DD-PBE0 on HSE06 geometries gives the (Ta_Hf + H_i) complex in baddeleyite-type HfO2 (charge -1, spin 1/2, about C1 symmetry, nucleus: Hf with 7 O at 2.06 to 2.23 Å, 3.95 Å from the atom with the most spin) (remark: hardly checked against measurements for such a metal; the isotropic part lacks core polarization) a Hf-177 isotropic HFCC of 6.78 MHz and a dipolar ¹⁷⁷Hf hyperfine coupling constant T (A∥ = a_iso + 2T) of 0.42 MHz.